First-principles data

compound & symmetry & case & method & remark & result \\
\hline
K6Hf12N17 & No. 10 & - & r2SCAN & - & shear modulus G 82 GPa; Young modulus 204 GPa \\
barium pyroborate & No. 14 & - & r2SCAN & - & shear modulus G 21 GPa; Young modulus 58 GPa \\
(0 0 1)-oriented TiPd2 surface & No. 139 & slab: large & r2SCAN & - & r²SCAN adsorption energy of O -1.12 eV; E_ads of CO (r2SCAN) -1.39 eV; E_ads(O) − E_ads(CO) (r²SCAN) 0.27 eV \\
Cs2Ca2HfTa2O10 & No. 14 & - & r2SCAN & - & shear modulus G 44 GPa; Young modulus 108 GPa \\
BaTmCuS3 & No. 11 & - & r2SCAN & another defect is cheaper & minimum site-exchange energy of two unlike atoms 2.37 eV \\
(1 1 0)-oriented Zr6RuO surface & No. 2 & - & r2SCAN & - & specific surface energy 1.80 J/m2 \\
LiBi3O8 & No. 71 & - & HSE06 with spin-orbit coupling & - & Eg,dir − Eg (HSE06+SOC) 0.00 eV; HSE06 band gap reduction due to spin-orbit coupling -0.05 eV \\
CsAuGa2S4 & No. 10 & - & r2SCAN+rVV10 & - & V/N 29.6 Å³ per atom \\
(0 0 1)-oriented PtTiS4 surface & No. 91 & - & r2SCAN+rVV10 & - & specific surface energy 0.74 J/m2 \\
TlAl3Mo3O11 & P63mc & - & r2SCAN & - & shear modulus G 112 GPa; Young modulus 280 GPa \\
GeSi9 & No. 82 & - & r2SCAN & - & ΔHf 0.00 eV atom⁻¹ \\
CaYSi2Te6 & No. 149 & - & r2SCAN+rVV10 & - & V/N 32.6 Å³ per atom \\
(11-23)-oriented Mg2CuZn3 surface & No. 194 & - & r2SCAN & - & specific surface energy 1.24 J/m2 \\
Ba4Zr4Al14Te & No. 123 & - & r2SCAN & - & V/N 24.8 Å³ per atom \\
RbNb5O13 & Pbcm & - & r2SCAN & - & magnetic moment per atom 0.00 μ_B/atom \\
La6N5F & No. 15 & - & r2SCAN & - & ΔHf -1.84 eV atom⁻¹ \\